First-principles data

Formula	Space group	Case	Method	Result
AlSi3N5	P21, #4	-	r2SCAN	density 3.15 g/cm3; energy above the convex hull of competing phases 86 meV per atom; cohesive energy (E_coh) 5.89 eV/atom
Li5AgHg3Sb4	P-43m	start: HSE06	G0W0 from HSE06 with spin-orbit coupling	G0W0 class margin 0.75 eV; E_inv (G0W0, negative for inverted bands) -0.75 eV; persistent inversion energy in the single-shot GW approximation -0.75 eV
half-Heusler CaAuBi	-	start: HSE06	G0W0 from HSE06 with spin-orbit coupling	G0W0 class margin 1.92 eV; E_inv (G0W0, negative for inverted bands) -2.46 eV; persistent inversion energy in the single-shot GW approximation -1.92 eV
Cs2BaI4	I-42d	-	diffusion Monte Carlo on cohesion (with LDA's fixed nodes, against r2SCAN)	DMC correction to E_coh 0.14 eV/atom
CsAgCuF5	C2/c	-	r2SCAN+U+rVV10	maximum local moment m_max 0.82 Bohr magnetons; saturation magnetization 0.00 T; energy of the lowest non-ferromagnetic order relative to the ferromagnetic state -12 meV per magnetic atom
Ag2BiGeO5	P21/c, #14	-	r2SCAN+rVV10	density 7.28 g/cm3; energy above the convex hull of competing phases 75 meV per atom; cohesive energy (E_coh) 4.04 eV/atom
TbInSiO5	C2/c, #15	-	r2SCAN	E_f -2.94 eV/atom
Fe2Nb4O13	P-1	-	r2SCAN+U+rVV10	magnetization M 0.00 μB/atom
orthorhombic SrIrO3	-	-	r2SCAN	modulus of rigidity 64 GPa; Young modulus 172 GPa
NbSiO4	Pnma, #62	-	r2SCAN	magnetization M 0.00 μB/atom
Li3Pt6Al	Cmmm, #65	-	r2SCAN	mean atomic volume 13.9 Å^3/atom
La2CuTiO6	I-4m2	-	HSE06	maximum local moment m_max 0.76 Bohr magnetons; saturation magnetization 0.00 T